Simulation summary

When Mn2Ir4P [I4/mmm] is calculated with DFT-r2SCAN, the density is 15.41 g/cm3, the energy relative to competing phases is 86 meV per atom, the atomisation energy per atom is 5.86 eV atom⁻¹ and the D(EF) is 0.54 per eV per atom.

We ran r²SCAN+rVV10 on LaI2 [F-43m] and found that its density is 5.29 g/cm3, its atomisation energy per atom is 3.98 eV atom⁻¹ and its D(EF) is 0.374 per eV per atom.